Computed values

GaAg$_{6}$Au$_{5}$ (Immm), (001) surface, 17.9 Å slab
functional: HISS
calculated electronic band gap: 0.00 eV

Pt$_{5}$Co (P-62m), (10-10) surface, 4.1 Å slab
functional: DFT-HSE06
calculated electronic band gap: 0.00 eV

IrZnGa (P-62m), (10-10) surface, 20.5 Å film
functional: DFT-r2SCAN
calculated electronic band gap: 0.00 eV

Ga$_{2}$InAsSb$_{2}$ (Imm2)
functional: HISS
calculated electronic band gap: 0.93 eV

AlMg$_{2}$NaS$_{4}$ (I-42m), (100) surface, 15.0 Å slab
functional: r2SCAN+rVV10
calculated electronic band gap: 2.75 eV

marrite (PbAgAsS$_{3}$), (001) surface, 7.2 Å slab
functional: HSE12
calculated electronic band gap: 2.47 eV

ZnLiFrPo$_{2}$ (I-4m2), (100) surface, 6.8 Å slab
functional: HISS
calculated electronic band gap: 1.58 eV

ZnNi$_{2}$Co (R-3m), (10-10) surface, 4.3 Å slab
functional: DFT-PBEsol
calculated electronic band gap: 0.00 eV

In$_{2}$Hf$_{6}$S (Fm-3m), (111) surface, 21.0 Å slab
functional: HISS
calculated electronic band gap: 0.00 eV

Zr$_{2}$B (C2/m)
functional: HISS
calculated electronic band gap: 0.00 eV

InRbP (C2/m), (010) surface, 10.4 Å slab
functional: DFT-HSE06
calculated electronic band gap: 0.85 eV

CdBeSe$_{2}$ (Pmn2$_{1}$), (100) surface, 9.7 Å slab
functional: DFT-r2SCAN
calculated electronic band gap: 2.54 eV

Fe$_{2}$Mg (P6$_{3}$/mmc), (10-10) surface, 12.4 Å slab
functional: WC
calculated electronic band gap: 0.00 eV

Ga$_{2}$Zr$_{3}$Hf$_{3}$O$_{2}$ (Cm)
functional: HSEsol+SOC
calculated electronic band gap: 0.00 eV

FeRh2Ge, (100) film, about 8 Å thick (on the ordered crystal's own axes)
functional: HSE12
calculated electronic band gap: 0.00 eV

HgCd$_{4}$S$_{3}$Se$_{2}$ (R3m), (010) surface, 8.4 Å slab
functional: DFT-r2SCAN
calculated electronic band gap: 1.69 eV

Ga$_{4}$Rh$_{5}$Mo (P4/mmm)
functional: r2SCAN+rVV10
calculated electronic band gap: 0.00 eV

Ir$_{2}$ZrCa (P4/mmm), (110) surface, 6.8 Å slab
functional: DFT-HSE06
calculated electronic band gap: 0.00 eV

Ir$_{2}$Ru$_{2}$La$_{2}$As$_{3}$P (C2)
functional: DFT-HSE06
calculated electronic band gap: 0.00 eV

PdSbF$_{6}$ (Fm-3m), (001) surface, 12.5 Å slab
functional: DFT-HSE06
calculated electronic band gap: 0.00 eV

TaS$_{2}$ (Cm)
functional: DFT (LDA)
calculated electronic band gap: 0.00 eV

TaPd2Zn (P4/mmm), (110) surface, 6.0 Å film
functional: DFT-HSE06
calculated electronic band gap: 0.00 eV

Al$_{4}$S$_{4}$TeSe (Cm)
functional: HSE06+D3(BJ)
calculated electronic band gap: 1.60 eV

NiPSe$_{3}$ (R-3)
functional: optB88-vdW
remark: not the ground state
calculated electronic band gap: 0.00 eV
experimental value: NiPSe3 (C2/m): optical gap 1.2 eV

AlPt$_{2}$MgCa, (100)-cut slab, ca. 10 Å thick
functional: DFT-r2SCAN
calculated electronic band gap: 0.00 eV

TaNbN (P21/m), (010) surface, 4.6 Å film
functional: DFT-PBEsol
calculated electronic band gap: 0.00 eV

NiCuMg$_{2}$Ge$_{2}$, (010)-cut slab, thickness ≈ 12 Å, indexed as {001} in the underlying tetragonal cell
functional: DFT-HSE06
calculated electronic band gap: 0.00 eV

Sc2PdSi2 (P4/mbm), (100) surface, 12.6 Å film
functional: DFT-HSE06
calculated electronic band gap: 0.00 eV

V$_{5}$Nb$_{3}$ (Cmmm), (100) surface, 7.8 Å slab
functional: DFT-HSE06
calculated electronic band gap: 0.00 eV

TiZrSr$_{2}$O$_{6}$ (I4/m)
functional: DFT-HSE06
calculated electronic band gap: 4.18 eV

TlAgS (Pnma), (010) surface, 6.5 Å slab
functional: DFT-HSE06
calculated electronic band gap: 1.67 eV

PbGe$_{2}$Br$_{6}$ (C2/m), atomically thin sheet, 3L
functional: DFT-HSE06
calculated electronic band gap: 3.06 eV